{"compound": "Ge on (111) Si with N substitution for either Ge or Si at the interface", "system": "1.95×10¹⁴ per cm²", "method": "r2SCAN", "remark": "another sort of site lies lower", "energy of an interstitial in bulk Si relative to the main interface site [eV]": -0.19, "energy of the substitutional solute deep inside the Si region, relative to the primary interface site [eV]": 0.08, "energy change on moving the solute from the main interface site to a substitutional site in the 6th Si atomic layer [eV]": 0.07, "energy of an interstitial at the interface relative to the main interface site [eV]": -0.26, "E(Si site, 2nd atomic layer of Si) − E(main interface site) [eV]": 0.00, "total energy with the impurity replacing Si in the first atomic layer of Si minus that with it at the main interface site [eV]": 0.50}
{"compound": "Zn in place of Ge or Si at the interface of Si0.5Ge0.5 on Si(111)", "system": "1.95×10¹⁴ per cm²", "method": "r2SCAN", "remark": "the alloy is an ordered stand-in", "energy change on moving the impurity from the main interface site to the Ge site in the second atomic layer of Si0.5Ge0.5 [eV]": 0.06, "energy change on moving the impurity from the main interface site to the Si site in the second atomic layer of Si0.5Ge0.5 [eV]": 0.00, "substitutional impurity energy on the germanium site in the bulk region of Si0.5Ge0.5, referenced to the principal interface site [eV]": 0.01, "substitutional impurity energy on the silicon site in the bulk region of Si0.5Ge0.5, referenced to the principal interface site [eV]": -0.05}
{"compound": "In segregated at the SiO2/Si(110) interface on the Si site, abrupt interface model", "system": "1.59×10¹⁴ per cm²", "method": "r2SCAN", "remark": "energies inside the insulator are largely the cost of charging the slab; an idealized interface; this method failed its lab check", "interstitial energy in the SiO2 interior with respect to the main interface site [eV]": 1.03}
{"compound": "Ga substituting for Ge at the Al(001)/Ge(001) interface", "system": "1.55×10¹⁴ per cm²", "method": "r2SCAN", "remark": "an idealized interface; this method failed its lab check", "energy of the substitutional solute deep inside the Ge region, relative to the primary interface site [eV]": 0.52, "energy change on moving the solute from the main interface site to a substitutional site in the 6th Ge atomic layer [eV]": 0.38, "energy at the substitutional site in the third Ge atomic layer relative to the main interface site [eV]": 0.23, "E(Ge site, 2nd atomic layer of Ge) − E(main interface site) [eV]": 0.00, "total energy with the impurity replacing Ge in the first atomic layer of Ge minus that with it at the main interface site [eV]": 0.12, "energy of the substitutional solute deep inside the Al region, relative to the primary interface site [eV]": 0.57}
{"compound": "Sc substituting for Al or Ga at the Al0.25Ga0.75N/GaN(0001) interface", "system": "2.85×10¹⁴ per cm²", "method": "HSE06", "substitutional impurity energy on the gallium site in the bulk region of GaN, referenced to the principal interface site [eV]": 0.03, "energy with respect to the main interfacial site when replacing gallium in the first atomic layer of GaN [eV]": 0.03, "energy change on moving the impurity from the main interface site to the Ga site in the second atomic layer of Al0.25Ga0.75N [eV]": 0.00, "substitutional impurity energy on the gallium site in the bulk region of Al0.25Ga0.75N, referenced to the principal interface site [eV]": -0.03}
{"compound": "As in place of Si at the interface of NiSi(100) on Si(111)", "system": "1.3×10¹⁴ per cm²", "method": "HSE06", "remark": "a nearly equal site gives another shift; the contact is strongly strained; an idealized interface; the same calculation in r2SCAN failed its lab check", "energy of the substitutional solute deep inside the Si region, relative to the primary interface site [eV]": 0.64, "energy at the substitutional site in the third Si atomic layer relative to the main interface site [eV]": 0.13, "total energy with the impurity replacing Si in the first atomic layer of Si minus that with it at the main interface site [eV]": -0.01, "substitutional impurity energy on the silicon site in the bulk region of NiSi, referenced to the principal interface site [eV]": 0.63}
{"compound": "B segregated at the SiO2/Si(001) interface on the Si site, abrupt interface model", "system": "1.69×10¹⁴ per cm²", "method": "r2SCAN", "remark": "energies inside the insulator are largely the cost of charging the slab; an idealized interface; this method failed its lab check", "energy of the substitutional solute deep inside the Si region, relative to the primary interface site [eV]": 0.29, "energy change on moving the solute from the main interface site to a substitutional site in the 6th Si atomic layer [eV]": 0.26, "energy at the substitutional site in the third Si atomic layer relative to the main interface site [eV]": 0.24, "E(Si site, 2nd atomic layer of Si) − E(main interface site) [eV]": 0.00, "total energy with the impurity replacing Si in the first atomic layer of Si minus that with it at the main interface site [eV]": 0.88, "substitutional impurity energy on the silicon site in the bulk region of SiO2, referenced to the principal interface site [eV]": 3.23}
{"compound": "N in place of Si at the interface of NiSi(101) on Si(111)", "system": "1.95×10¹⁴ per cm²", "method": "HSE06", "remark": "another sort of site lies lower; an idealized interface; the same calculation in r2SCAN failed its lab check", "energy of the substitutional solute deep inside the Si region, relative to the primary interface site [eV]": 2.33, "energy with respect to the main interfacial site when replacing silicon in the first atomic layer of NiSi [eV]": 0.00, "substitutional impurity energy on the silicon site in the bulk region of NiSi, referenced to the principal interface site [eV]": 4.41}